First-principles data

compound & symmetry & case & theory & result \\
\hline
MgCd4O5 & I4/mmm & (110) surface, 9.3 Å film & DFT-HSE06 & avg. NN distance r$_{NN}$ 2.229 Å; film thickness measured between the outermost atomic centers 7.096 Å; separation of the closest pair of atoms 2.069 Å \\
Sr2Cu3S4O & Imm2 & - & DFT-PBEsol & cell volume per atom 18 Å^3/atom \\